With HISS, we obtain for the (11-20) surface of Ag6Cu (R-3m) (4.3 Å film) a calculated band gap of 0.00 eV.
Calculations on Y₃Ag₂Al₇ (C2/m, #12) with r²SCAN+SOC yield a D(E) averaged from about 0.4 eV below to about 0.4 eV above EF of 0.338 states/eV per atom.
Calculations on V₃Pd₆Cu₂Ag (Cmmm, #65) with GGA-PBEsol yield a formation enthalpy of -0.18 eV/atom.
Calculations on W₂Fe₃Si (P6₃/mmc, #194) with MACE-MPA-0 (machine-learned potential) yield an arithmetic mean of the Voigt and Reuss shear moduli of 124.8 GPa, an aggregate Young's modulus Y (VRH) of 334.0 GPa, a C11 of 548.6 GPa, a C12 of 270.7 GPa, a C13 of 245.9 GPa and a C33 of 475.6 GPa.
With PET-MAD-S 1.6 (machine-learned potential), we obtain for Ti₂Pd₂In (P4/mbm, #127) a V/N of 17.0 Å³/atom.
With vdW-DF2, we obtain for a (001) slab of Hf₂Ta₃ (parent-cubic {433} orientation, with a thickness of about 9 Å) a D(E) averaged from about 0.2 eV below to about 0.2 eV above EF of 1.165 states/eV per atom.
With r²SCAN, we obtain for a (0001) slab of MgAg₃Zn₃ (thickness t ≈ 9 Å (ordered-cell indices)) a vacuum work function of 4.48 eV.
With r²SCAN, we obtain for a Zn substitutional on Ga (site 3 of 3) in Ga₃Al₃P₄As₂ (Cm, #8) (1 in every 9 substituted) a unit-cell parameter a of 14.57 Å, a b of 3.870 Å, a unit-cell parameter c of 9.359 Å, a mean distance between the dopant and its 4 nearest neighbours of 2.401 Å and a relative change in volume per atom of -0.169 %.